Calculated properties

r2SCAN predicts that an O atom (bonded to 1 Ga and 2 Zn; 2.78 Å from the defect) at interstitial H (charge -1; as H on metal; nearest metals Ga at 1.6 Å, Ga at 2.0 Å, In at 2.6 Å, Zn at 3.5 Å and Zn at 3.5 Å) in a-InGaZnO$_4$ (cooling rate 270 K/ps) (remark: such values missed their lab check; a learned potential made the glass; usually not the lowest form at this charge) has a ¹⁷O quadrupolar coupling constant C_Q of 5.25 MHz and an electric-field-gradient (EFG) asymmetry η of 0.73.